Simulation summary

Task: estimate the PBEsol result for orthorhombic iron diboride in Pnma.
Answer: formation energy from the elements -0.39 eV per atom

Task: estimate the r2SCAN result for tetragonal Cd5TeSe4 in I-4.
Answer: formation energy from the elements -0.72 eV per atom

Task: estimate the r2SCAN result for monoclinic YMn8Fe4 in Cm.
Answer: formation energy from the elements 0.03 eV per atom

Task: estimate the r2SCAN result for SrHg5 in P6/mmm.
Answer: formation energy from the elements -0.23 eV per atom

Task: estimate the r2SCAN result for Ce3CoGe3 in Imm2.
Answer: formation energy from the elements -0.70 eV per atom

Q: What does r2SCAN give for Ni4SnSb12 in Im-3?
A: The formation energy from the elements is -0.06 eV per atom.

Task: estimate the r2SCAN+rVV10 result for orthorhombic MgBe2H6 in Ibam.
Answer: formation energy from the elements -0.13 eV per atom

Experimentally, Co(NO3)2(H2O)2 (phase not stated) has a formation enthalpy of -1021.7 kJ/mol (298 K).
Task: estimate the r2SCAN+U+rVV10 result for monoclinic Co(NO3)2·2H2O in P2_1/c.
Answer: formation energy from the elements -0.81 eV per atom